La2ScPt3Si4 (space group P-4m2) by r²SCAN -> resistivity times mean free path along worst axis 59.0 ×10⁻¹⁶ Ω m²
NaCu4Sb2 (space group R-3m) by r²SCAN -> resistivity times mean free path along worst axis 765 ×10⁻¹⁶ Ω m²
La3Co2Sn4 (space group C2/m) by r²SCAN -> resistivity times mean free path along worst axis 50.4 ×10⁻¹⁶ Ω m²
Y3Pt5 (space group Cmmm) by r²SCAN -> resistivity times mean free path along worst axis 21.0 ×10⁻¹⁶ Ω m²
CaAuZn3 (space group Cmcm) by r²SCAN -> resistivity times mean free path along worst axis 13.4 ×10⁻¹⁶ Ω m²
EuMgRh (space group P-62m) by r²SCAN -> resistivity times mean free path along worst axis 27.1 ×10⁻¹⁶ Ω m², spin polarisation of current -38 %
Ba2IrPdAl4 (space group Amm2) by r²SCAN -> resistivity times mean free path along worst axis 30.1 ×10⁻¹⁶ Ω m²
TiRh4Zn3 (space group P4/mmm) by r²SCAN -> resistivity times mean free path along worst axis 15.3 ×10⁻¹⁶ Ω m²
EuZnPH (space group P63mc) by r²SCAN -> resistivity times mean free path along worst axis 120 ×10⁻¹⁶ Ω m², spin polarisation of current 62 %
Sc2V4Ga3C3 (space group C2/c) by r²SCAN -> resistivity times mean free path along worst axis 37.8 ×10⁻¹⁶ Ω m², spin polarisation of current 4 %
MgPd3Au2 (space group Cmmm) by r²SCAN -> resistivity times mean free path along worst axis 16.2 ×10⁻¹⁶ Ω m²
Ca2Au3 (space group Immm) by r²SCAN -> resistivity times mean free path along worst axis 21.3 ×10⁻¹⁶ Ω m²
Y3Te2S (space group C2/m) by r2SCAN+rVV10 -> resistivity times mean free path along worst axis 83.4 ×10⁻¹⁶ Ω m²
Y6Pd2Au (space group Immm) by r²SCAN -> resistivity times mean free path along worst axis 46.7 ×10⁻¹⁶ Ω m²
SrLa4Ag5 (space group P4/mmm) by r²SCAN -> resistivity times mean free path along worst axis 23.6 ×10⁻¹⁶ Ω m²
Na4Pt3 (space group P6/mmm) by r²SCAN -> resistivity times mean free path along worst axis 25.7 ×10⁻¹⁶ Ω m²
LiScPd2 (space group P4/mmm) by r²SCAN -> resistivity times mean free path along worst axis 16.4 ×10⁻¹⁶ Ω m²
La2Ni4ZnAs3 (space group P-4m2) by r²SCAN -> resistivity times mean free path along worst axis 28.3 ×10⁻¹⁶ Ω m²
Zr8C3N4 (space group C2/m) by r²SCAN -> resistivity times mean free path along worst axis 27.9 ×10⁻¹⁶ Ω m²
CeAg2Si2 (space group I4/mmm) by r²SCAN -> resistivity times mean free path along worst axis 24.7 ×10⁻¹⁶ Ω m²
Pd7AuAs2 (space group I4/mmm) by r²SCAN -> resistivity times mean free path along worst axis 14.8 ×10⁻¹⁶ Ω m²
CuMo6Te6 (space group C2) by r2SCAN+rVV10 -> resistivity times mean free path along worst axis 99.3 ×10⁻¹⁶ Ω m²
Hf2Zn3Al (space group P63/mmc) by r²SCAN -> resistivity times mean free path along worst axis 15.2 ×10⁻¹⁶ Ω m², spin polarisation of current -26 %
ordered ZrFeRhGa0.5Al0.5 (space group P-4m2) by r²SCAN -> resistivity times mean free path along worst axis 25.6 ×10⁻¹⁶ Ω m²
La3Zn2Sn (space group P-3m1) by r²SCAN -> resistivity times mean free path along worst axis 33.0 ×10⁻¹⁶ Ω m²
Sc2HfAg (space group P4/mmm) by r²SCAN -> resistivity times mean free path along worst axis 20.4 ×10⁻¹⁶ Ω m²
SrAgAu2Ga2 (space group P-3m1) by r²SCAN -> resistivity times mean free path along worst axis 32.8 ×10⁻¹⁶ Ω m²
L10 iron platinum by r²SCAN -> resistivity times mean free path along worst axis 9.73 ×10⁻¹⁶ Ω m², spin polarisation of current 33 %
NiRhZn2 (space group P4/mmm) by r²SCAN -> resistivity times mean free path along worst axis 14.6 ×10⁻¹⁶ Ω m²
Cr5Se8 (space group P-3m1) by r²SCAN -> resistivity times mean free path along worst axis 79.8 ×10⁻¹⁶ Ω m², spin polarisation of current 72 %
Sc8AsP3Te3 (space group R-3m) by r²SCAN -> resistivity times mean free path along worst axis 71.7 ×10⁻¹⁶ Ω m²
titanium diantimonide (space group C2/m) by r²SCAN -> resistivity times mean free path along worst axis 24.9 ×10⁻¹⁶ Ω m²